DFT results

[rev-vdW-DF2] cyclo[CH(SiCl3)CHCHCHCH] adsorbed on Sc/Si-terminated ScSi(010) (axes c < a < b) (remark: some starts fell apart, so it may be short-lived): closest Cl(ads)–Sc(surf) contact = 2.72 Å, closest C(ads)–Sc(surf) contact = 2.42 Å, closest H(ads)–Sc(surf) contact = 2.20 Å, longest intra-adsorbate Cl-Si bond length = 2.15 Å, internal Si-C bond length of the adsorbate = 1.88 Å, internal C-H bond length of the adsorbate = 1.20 Å